{"formula": "LiO₂V", "sg": "C2/m", "xc": "r2SCAN+U", "maximum on-site magnetic moment [μ_B]": 1.48, "μ_0M_s [T]": 0.00, "lowest energy among non-FM spin configurations, referenced to FM [meV per magnetic atom]": -56}
{"formula": "Cl₃CuRb", "sg": "C2/c", "xc": "r²SCAN", "volumetric mass density [g/cm^3]": 3.27, "decomposition energy ΔE_d (compound minus competing phases) [meV per atom]": -6, "cohesive energy E_c [eV atom⁻¹]": 3.08}
{"formula": "C₂MgO₆Pb", "sg": "R3̄c", "xc": "r²SCAN", "magnetic moment per atom [μB/atom]": 0.0}
{"formula": "Cs2Li3I5", "sg": "C2/m", "xc": "HSE", "calculated band gap E_g [eV]": 5.0}
{"formula": "InKSn₂", "sg": "P2₁2₁2₁", "xc": "mBJ", "calculated TB-mBJ direct–fundamental bandgap difference ΔE_g [eV]": 0.13}
{"formula": "CuIn₃Lu₃Pt₂", "sg": "P6̄2m", "xc": "r²SCAN", "volumetric mass density [g/cm^3]": 12.04, "decomposition energy ΔE_d (compound minus competing phases) [meV per atom]": -39, "cohesive energy E_c [eV atom⁻¹]": 4.85, "electronic DOS g(E_F) [per eV per atom]": 0.46}
{"formula": "Co2Cr3RhS8", "sg": "R-3m", "xc": "r²SCAN", "formation energy [eV atom⁻¹]": -0.8}
{"formula": "As₂CsMnPd₃", "sg": "Pnma", "xc": "r2SCAN+rVV10", "magnetic moment per atom [μB/atom]": 0.0}
{"formula": "N₃Ta₄V₂", "sg": "C2/m", "xc": "PBEsol, from the elastic constants", "polycrystalline P-wave velocity V_P [km/s]": 6.09, "polycrystalline transverse sound velocity [km/s]": 3.33, "elastic Debye temperature [K]": 478}
{"formula": "CsF₈NaPb₃", "sg": "Pm3̄m", "xc": "GGA-PBE", "magnetic moment per atom [μB/atom]": 0.0}
{"formula": "Ba₂O₆PaTm", "sg": "Fm3̄m", "xc": "HSE", "remark": "4f levels left out", "calculated band gap E_g [eV]": 5.5}
{"formula": "KTaF6", "sg": "P42/mcm", "xc": "HSE", "calculated band gap E_g [eV]": 8.6}
{"formula": "BaAu2SiS4", "sg": "I222", "xc": "r2SCAN+rVV10", "V/N [Å3/atom]": 24}
{"formula": "LiRh2Ga", "sg": "Fm-3m", "xc": "r²SCAN", "formation energy [eV atom⁻¹]": -0.6}
{"formula": "FeGe₂HfRu₄", "sg": "I4₁/amd", "xc": "GGA-PBE", "volumetric mass density [g/cm^3]": 11.30, "decomposition energy ΔE_d (compound minus competing phases) [meV per atom]": 3, "cohesive energy E_c [eV atom⁻¹]": 6.10, "electronic DOS g(E_F) [per eV per atom]": 0.26}
{"formula": "MnN₅U₄", "sg": "Immm", "xc": "r²SCAN", "calculated band gap E_g [eV]": 0.0}
{"formula": "orthorhombic MnO₃Tb", "xc": "r2SCAN+U", "remark": "4f moments left out", "maximum on-site magnetic moment [μ_B]": 3.35, "μ_0M_s [T]": 0.82, "lowest energy among non-FM spin configurations, referenced to FM [meV per magnetic atom]": 4}
{"formula": "F₂Hg", "sg": "Pnma", "xc": "r2SCAN+rVV10", "shear modulus [GPa]": 23, "modulus of elasticity [GPa]": 65}
{"formula": "Li₂Sr", "sg": "Fd3̄m", "xc": "r²SCAN", "magnetic moment per atom [μB/atom]": 0.0}
{"formula": "quartz-type BO₄P", "sg": "P3₁21", "xc": "DD-r2SCANH", "lowest direct band-to-band transition energy minus band gap in DD-r2SCANH [eV]": 0.16}
{"formula": "CsGaSnTe₄", "sg": "I222", "case": "temperature: 300", "xc": "Boltzmann equation in PET-MAD, on a structure that the potential relaxed and DFT didn't", "proportion of lattice thermal conductivity due to interband phonon tunnelling at 300 K (Boltzmann transport, machine-learned interatomic potential) [%]": 7, "τ_4ph⁻¹/τ_tot⁻¹ for heat-carrying phonons at T = 300 K (machine-learned potential, Boltzmann equation) [%]": 17, "phonon mean free path at which the normalized cumulative κ_L reaches 0.5 (BTE with an MLFF, T = 300 K) [nm]": 16.4}
{"formula": "β-Al₂Ca₃N₄", "xc": "derived from the RPA on formation and cohesion (on PBEsol's orbitals)", "RPA-calculated energy of formation per atom of nitrogen [eV]": -2.76}
{"formula": "BO₃Sb", "sg": "P2₁3", "xc": "GGA-PBE", "calculated band gap E_g [eV]": 4.3}
{"formula": "BBe₂Li", "sg": "Fm3̄m", "xc": "GGA-PBE", "magnetic moment per atom [μB/atom]": 0.0}
{"formula": "AuCsKP", "sg": "Ama2", "xc": "r²SCAN", "magnetic moment per atom [μB/atom]": 0.0}
{"formula": "AcF₇Ni", "sg": "P2₁", "xc": "r²SCAN", "F₂ release energy [eV per molecule]": 1.22, "mass of F₂ liberated in step 1 per unit mass of starting material [%]": 4.5}
{"formula": "CaCdMg₄P₄", "sg": "P3̄m1", "xc": "r²SCAN", "V/N [Å3/atom]": 21}
{"formula": "IPSr₂", "sg": "R3̄m", "xc": "HSE", "calculated direct band gap [eV]": 2.38}
{"formula": "Be₃CuFe₂", "sg": "C2/m", "xc": "r²SCAN", "V/N [Å3/atom]": 10}
{"formula": "AsGaO₃", "sg": "P1̄", "xc": "r2SCAN+rVV10", "magnetic moment per atom [μB/atom]": 0.0}
{"formula": "Li3CrTcO5", "sg": "P1", "xc": "r2SCAN+rVV10", "V/N [Å3/atom]": 9}
{"formula": "cubic Th3P4-type N₄Ti₃", "xc": "GGA-PBE", "calculated band gap E_g [eV]": 0.2, "measured": "N4Ti3 (phase not stated): optical gap = 0.93 eV"}